Within r2SCAN+rVV10, Mn2HfSe4 (Cmmm) is found to have a volume per atom of 22 Å3/atom. Within r2SCAN with spin-orbit coupling, PbSe2 (Pa-3) is found to have a signed inversion gap at the r2SCAN level (positive if normal, negative if inverted) of 0.12 eV. double perovskite Nd2ZnIrO6 was studied in r²SCAN, where its enthalpy of formation equals -2.4 eV/atom. Cs3ScI6 (P21/c) (no spin) was studied in r2SCAN+U+rVV10, where its volume per atom equals 49 Å3/atom. Within r2SCAN+rVV10, Ga2TeF4 (P2_1) is found to have an enthalpy of formation of -2.3 eV/atom. Within r2SCAN+rVV10, ZrO(NO2)2 (P2_1/m) is found to have an enthalpy of formation of -1.3 eV/atom. Fe6Pd (P4/nmm) was studied in r²SCAN, where its volume per atom equals 12 Å3/atom. LaTiAg6 (C2/m) was studied in r²SCAN, where its computed energy gap equals 0.0 eV. Within r2SCAN+rVV10, IrO(NO3)2 (C2/c) is found to have a chain binding energy of 116 meV/Å. Within GGA-PBEsol, FeCoB (Fmmm) is found to have a maximum magnetic moment on an individual atom of 1.74 μ_B, a saturation magnetisation μ_0M_s of 1.25 T, a magnitude of the spin polarisation of the Fermi-level density of states of 16 % and a magnetic energy difference ΔE = E_other − E_FM (lowest-energy other order) of 54 meV per magnetic atom. Within r²SCAN, RhVO4 (Pnc2) is found to have an energy above the convex hull of competing phases of 12 meV atom⁻¹. V2AlAs3 (P6_3/mcm) was studied in r2SCAN+rVV10, where its enthalpy of formation equals -0.5 eV/atom. CuFeRh2O5 (P-6m2) (transition: Néel) was studied in HSE06 fit to orders, where its paramagnetic Curie temperature θ_p by energy-mapping analysis with HSE06 equals -1696 K. Sc3HfFePd3Sb4 (R3m) was studied in r2SCAN+rVV10, where its bulk modulus K equals 115 GPa. Within r2SCAN+rVV10, K3TlAt4 (P63/mmc) is found to have a net magnetization of 0.0 μ_B/atom. Rb4AgAu3 (Im-3m) was studied in HSE06 with spin-orbit coupling, where its computed energy gap equals 0.0 eV. Cr5B (I4/mmm) was studied in r²SCAN, where its maximum magnetic moment on an individual atom equals 2.33 μ_B, its saturation magnetisation μ_0M_s equals 0.00 T and its magnitude of the spin polarisation of the Fermi-level density of states equals 0.00 %. Within r²SCAN, Nb8C (C2/m) (non-spin-polarized) is found to have a volume per atom of 17 Å3/atom. Pb3ZrO5 (P2_1/c) was studied in r2SCAN+rVV10, where its volume per atom equals 17 Å3/atom. Mg2Hf3Ta2N8H2 (R-3m) was studied in r²SCAN, where its net magnetization equals 0.0 μ_B/atom. Within r2SCAN+rVV10, Bi2SbSe5 (C2/m) is found to have an enthalpy of formation of -0.3 eV/atom. Ge3SiTe5 (R-3m) was studied in r2SCAN+rVV10, where its net magnetization equals 0.0 μ_B/atom. ThPaZr2Sb2 (I4mm) was studied in r²SCAN, where its modulus of rigidity (G) equals 35 GPa and its Young's modulus E equals 94 GPa. Cs3NaGe4 (Pnma) was studied in HSE06, where its computed energy gap equals 1.7 eV. Within HSE06, W3O5 (Pnnm) is found to have an enthalpy of formation of -1.7 eV/atom. SnSi6 (P-3m1) was studied in r²SCAN, where its net magnetization equals 0.0 μ_B/atom. Within r2SCAN+rVV10, ZrNb2O5 (P-1) is found to have a computed minimum direct energy gap of 0.80 eV. TaNbSi2N6 (C2/c) was studied in r²SCAN, where its computed minimum direct energy gap equals 1.94 eV. ZnB4Sb3 (P1) was studied in r2SCAN+rVV10, where its density equals 5.45 g/cm^3, its energy above the convex hull of competing phases equals 71 meV atom⁻¹, its cohesive energy per atom equals 4.36 eV/atom and its DOS at E_F equals 0.09 per eV per atom. CuIrO2 (P2/m) was studied in r²SCAN, where its enthalpy of formation equals -0.5 eV/atom. K3BiCd2O6 (C2/m) was studied in G₀W₀@HSE06, where its lowest direct HSE06+G0W0 bandgap equals 3.61 eV and its E_g^dir − E_g (HSE06+G0W0) equals 0.14 eV. Within r²SCAN, MgTi2Se4 (Fd-3m) is found to have a bulk modulus K of 67 GPa.